compound  symmetry  case  functional  remark  result
Mn2Fe3  Fmmm  -3.6% biaxial strain in the (001) plane  optB88-vdW  -  D(E) averaged from about 0.2 eV below to about 0.2 eV above EF 1.215 states/eV per atom; spin polarization ratio near the Fermi energy 31.19 %; largest local magnetic moment (spin contribution) 1.983 μB
PtFeCo3Ni3  P4mm  -1% biaxial strain in the (001) plane  GGA-PBE  -  D(E) averaged from about 0.2 eV below to about 0.2 eV above EF 1.149 states/eV per atom; spin polarization ratio near the Fermi energy -65.83 %; largest local magnetic moment (spin contribution) 2.726 μB; total energy per atom referenced to zero strain 2.199 meV per atom; mean biaxial stress (tension positive) -2.599 GPa
fluorite IrO2  Fm-3m, No. 225  -  DFT-LDA  -  D(E) averaged from about 0.2 eV below to about 0.2 eV above EF 0.468 states/eV per atom; average vF 4.607 10⁵ m/s
Cu3Al  Pmm2, No. 25  -  GGA-PBEsol  -  D(E) averaged from about 0.2 eV below to about 0.2 eV above EF 0.280 states/eV per atom; unscreened plasma energy averaged over polarisation directions 7.715 eV; direction-averaged resistivity scaling figure of merit (ρ0λ) 8.415 10⁻¹⁶ Ω m²
CoCdO2  P4/mmm, No. 123  -  GGA-PBEsol  not the ground state  D(E) averaged from about 0.2 eV below to about 0.2 eV above EF 1.096 states/eV per atom; average vF 1.023 10⁵ m/s; spin polarization ratio near the Fermi energy -98.56 %; largest local magnetic moment (spin contribution) 2.617 μB
Al2NiRu  P4/mmm, No. 123  P = 6 GPa  vdW-DF  -  D(E) averaged from about 0.2 eV below to about 0.2 eV above EF 0.336 states/eV per atom
Ta2Mo2Se3Te5  -  atomically thin sheet  GGA-PBE  -  D(E) averaged from about 0.2 eV below to about 0.2 eV above EF 0.421 states/eV per atom
Li5In4  P-3m1  +2.4% uniaxial strain along [11-20]  revTPSS  -  D(E) averaged from about 0.2 eV below to about 0.2 eV above EF 0.171 states/eV per atom
W5Nb  Cmmm, No. 65  -  GGA-PBEsol  -  D(E) averaged from about 0.2 eV below to about 0.2 eV above EF 0.387 states/eV per atom
TaP  P63/mmc, No. 194  -  GGA-PBE  -  D(E) averaged from about 0.2 eV below to about 0.2 eV above EF 0.361 states/eV per atom; average vF 3.739 10⁵ m/s
delta′-NbN  -  biaxially strained by -2% in the (10-10) plane  SCAN  -  D(E) averaged from about 0.2 eV below to about 0.2 eV above EF 0.173 states/eV per atom; average vF 5.141 10⁵ m/s; total energy per atom referenced to zero strain 18.54 meV per atom; mean biaxial stress (tension positive) -14.80 GPa
Sn4SiGe3  Cm  +1.5% biaxial strain in the (001) plane  PW91  -  D(E) averaged from about 0.2 eV below to about 0.2 eV above EF 0.119 states/eV per atom; total energy per atom referenced to zero strain 3.650 meV per atom; mean biaxial stress (tension positive) 1.281 GPa
NiPd5Ge3  Amm2, No. 38  biaxially strained by -0.8% in the (001) plane  BLYP  -  D(E) averaged from about 0.2 eV below to about 0.2 eV above EF 0.239 states/eV per atom
V6GeAl  Pm-3  -  GGA-PBE  -  D(E) averaged from about 0.2 eV below to about 0.2 eV above EF 1.591 states/eV per atom; spin polarization ratio near the Fermi energy -8.75 %; largest local magnetic moment (spin contribution) 0.215 μB
SnCdAu3  P3m1, No. 156  shear strain of +2.4% between the [11-20] and [0001] directions  AM05  -  D(E) averaged from about 0.2 eV below to about 0.2 eV above EF 0.288 states/eV per atom
Mg6AuAg  P4/mmm  on the lattice of Mg6AuCu  GGA-PBEsol  -  D(E) averaged from about 0.2 eV below to about 0.2 eV above EF 0.335 states/eV per atom
Si3GeGa2  F222, No. 22  -  r2SCAN meta-GGA  -  D(E) averaged from about 0.2 eV below to about 0.2 eV above EF 0.342 states/eV per atom
ZrHfN2  P-6m2, No. 187  -  r2SCAN meta-GGA  -  D(E) averaged from about 0.2 eV below to about 0.2 eV above EF 0.256 states/eV per atom
V3Si4As2  C222, No. 21  -  r2SCAN meta-GGA  -  D(E) averaged from about 0.2 eV below to about 0.2 eV above EF 0.370 states/eV per atom
Nb6CN2  P-3m1, No. 164  -3% equibiaxial strain in (0001), other strain components zero  GGA-PBEsol  doubtful: the average over energy may be far from the value at the Fermi level itself, and can even change the other way  D(E) averaged from about 0.2 eV below to about 0.2 eV above EF 0.406 states/eV per atom
TiTaAl6  P4/mmm  +1% biaxial strain in the (001) plane, other dimensions held  GGA-PBE  -  D(E) averaged from about 0.2 eV below to about 0.2 eV above EF 0.296 states/eV per atom; total energy per atom referenced to zero strain 2.879 meV per atom; mean biaxial stress (tension positive) 2.973 GPa
In2AsSb  P-4m2  -  GGA-PBE  -  D(E) averaged from about 0.2 eV below to about 0.2 eV above EF 0.422 states/eV per atom
CuO  P63mc, No. 186  -  r2SCAN meta-GGA  -  D(E) averaged from about 0.2 eV below to about 0.2 eV above EF 1.087 states/eV per atom; average vF 2.368 10⁵ m/s
SnZnS2  P4mm, No. 99  at the lattice parameters of CdSnS2  SCAN  -  D(E) averaged from about 0.2 eV below to about 0.2 eV above EF 0.157 states/eV per atom; average vF 3.839 10⁵ m/s
SnGeSi3  R3m, No. 160  -  GGA-PBEsol  -  D(E) averaged from about 0.2 eV below to about 0.2 eV above EF 0.055 states/eV per atom
GaCr3  Pm-3n, No. 223  -  r2SCAN meta-GGA  -  D(E) averaged from about 0.2 eV below to about 0.2 eV above EF 0.655 states/eV per atom
Ga2Th  P6/mmm, No. 191  biaxially strained by +1.5% in the (0001) plane  DFT-LDA  -  D(E) averaged from about 0.2 eV below to about 0.2 eV above EF 0.212 states/eV per atom; total energy per atom referenced to zero strain 5.402 meV per atom; mean biaxial stress (tension positive) 2.741 GPa
fcc Ti  -  -  GGA-PBEsol  -  D(E) averaged from about 0.2 eV below to about 0.2 eV above EF 1.654 states/eV per atom; average vF 3.540 10⁵ m/s
Sn2CuAg5  Pmm2, No. 25  -1.2% uniaxial deformation along [100]  GGA-PBE  -  D(E) averaged from about 0.2 eV below to about 0.2 eV above EF 0.293 states/eV per atom; total energy per atom referenced to zero strain 0.605 meV per atom; longitudinal stress in uniaxial tension (+) or compression (−) -0.775 GPa
W2NbC2N  P3m1, No. 156  biaxially strained by +3% in the (0001) plane  GGA-PBEsol  -  D(E) averaged from about 0.2 eV below to about 0.2 eV above EF 0.252 states/eV per atom
AgLiB2C2  P-3m1, No. 164  -  r2SCAN meta-GGA  -  D(E) averaged from about 0.2 eV below to about 0.2 eV above EF 0.057 states/eV per atom
ZrSi4CGe4  R3m  -  DFT-LDA  -  D(E) averaged from about 0.2 eV below to about 0.2 eV above EF 0.459 states/eV per atom